DFT results

Compound & Case & Functional & Remark & Shortest bond length Al-O [Å] & Longest bond length Al-O [Å] & Bond length Al-O (to the adsorbate) [Å] \\
\hline
clean α-Al$_2$O$_3$(0001) & surface Al atom (bonded to 3 O, and to O of the adsorbate; 0.2 Å above the adsorbate-free surface's top heavy atom) beside intact adsorbed acetylacetone (enol), adsorption density 0.73 nm⁻² & r2SCAN+rVV10 & at best metastable, as a reacted form is lower & 1.70 & 1.71 & 2.15 \\